Simulation summary

Rh$_{2}$MgSi (space group Fm$\bar{3}$m)
functional: r2SCAN
wavelength at the reflectance minimum: 400 nm
reflectance at the dip: 35 %

Ti2V4Al3C3 (space group C2/c)
functional: r2SCAN
G-modulus: 129 GPa
Young's modulus: 311 GPa
Poisson's ratio ν: 0.20
ρ$_{calc}$: 4.65 g/cc
bulk modulus of elasticity: 175 GPa
universal elastic anisotropy (A$_{U}$): 0.03

SnMn$_{6}$CrN$_{2}$ (space group P4/mmm)
functional: r2SCAN
N(E$_{F}$) with SOC: 0.44 per eV per atom

Bi$_{2}$V$_{3}$P$_{6}$O$_{24}$ (space group P1)
functional: HSE06
magnitude of the largest V magnetic moment within atomic spheres: 1.51 Bohr magnetons